Simulation summary

Sc3S2 [R-3m], (11-20) surface, 3.6 Å film
functional: MACE-MPA-0 (machine-learned potential)
specific surface energy: 1.03 J/m2

Sc5HfN6 [C2/m], (010) surface plane, 9.5 Å film
functional: HSE03
remark: doubtful: it includes the strain energy of another functional's geometry
specific surface energy: 2.86 J/m2

LaNiGe [P4/nmm], (100) surface, 10.5 Å film
functional: PBEsol
specific surface energy: 1.14 J/m2

Ta2Nb2CN3 [P-3m1], (11-20) surface plane, 4.6 Å film
functional: r2SCAN+SOC
remark: doubtful: it includes the strain energy of another functional's geometry
specific surface energy: 2.64 J/m2